First-principles data

formula; symmetry; system; functional; remark; result
Ga4Se3S; P6_3mc; 1.5 GPa; rev-vdW-DF2; -; atomic volume 23.1 Å³/atom
WCr2PtC; P4/mmm; -; r²SCAN; -; "lattice constant a 3.943 Å; c 4.077 Å; ρ_calc 12.96 g cm⁻³; mean NN distance 2.148 Å; minimum distance from C to its nearest neighbors 1.972 Å; longest C–X distance (X = first-shell neighbor) 2.038 Å"
WMnAs; P4/nmm; -; PBEsol+DMFT; not the ground state; "long-time d-shell moment in the paramagnet (maximum over sites) 2.840 μB; maximum instantaneous local moment of a d shell 3.168 μB"
Ti3VAl2N2; P-6m2; -; MACE-MPA-0 (machine-learned potential); -; ΔH_f -1.08 eV/atom